Calculated properties

We ran r2SCAN on In2Si (I4/mcm, No. 140) (lattice fixed to that of In2Al) and found that its ρλ product along [001] is 7.414 10⁻¹⁶ Ω m².
We ran r2SCAN on As2BaZr2 (I4/mmm, No. 139) and found that its ρλ product along [001] is 19.75 10⁻¹⁶ Ω m².
When BCo2GeLu (I4mm, No. 107) is calculated with r2SCAN, the ρλ product along [001] is 7.190 10⁻¹⁶ Ω m².
When Ca2RhZn3 (R-3m, No. 166) is calculated with r2SCAN, the ρλ product along [001] is 19.46 10⁻¹⁶ Ω m².
We ran PBEsol on Ba3In2Zn (P4/mmm) (on the lattice of Ba3Mg2Zn) and found that its ρλ product along [001] is 21.21 10⁻¹⁶ Ω m².
We ran PBEsol on Al3Ir (P-3m1, No. 164) and found that its ρλ product along [001] is 10.20 10⁻¹⁶ Ω m².
When RuNi3Ge2 (P4mm) is calculated with r2SCAN, the ρλ product along [001] is 18.32 10⁻¹⁶ Ω m².
We ran r2SCAN on AuNb2Ta3 (P4/mmm, No. 123) and found that its ρλ product along [001] is 14.72 10⁻¹⁶ Ω m².
We ran r2SCAN on ScZrGe (P4/nmm) and found that its ρλ product along [001] is 43.23 10⁻¹⁶ Ω m².
We ran r2SCAN on La2PtPdP2 (P-6m2) and found that its ρλ product along [001] is 93.15 10⁻¹⁶ Ω m².
When Ir3Si2 (P-3m1, No. 164) is calculated with r2SCAN, the ρλ product along [001] is 15.26 10⁻¹⁶ Ω m².
We ran r2SCAN on BaAu2Sn (R-3m) and found that its ρλ product along [001] is 133.2 10⁻¹⁶ Ω m².
We ran r2SCAN on Ba3InO (Pm-3m, No. 221) ((001) in-plane biaxial strain of +3%) and found that its ρλ product along [001] is 18.57 10⁻¹⁶ Ω m², its elastic strain energy is 8.311 meV atom⁻¹ and its average in-plane stress (σ_xx + σ_yy)/2 (tensile > 0) is 1.264 GPa.
We ran r2SCAN on AlB2-type scandium diboride and found that its ρλ product along [001] is 12.19 10⁻¹⁶ Ω m².
We ran r2SCAN on IrRh2Ga3 (P4/mmm) and found that its ρλ product along [001] is 19.91 10⁻¹⁶ Ω m².
We ran PBEsol on MoNiGe2 (P4mm) and found that its ρλ product along [001] is 30.11 10⁻¹⁶ Ω m².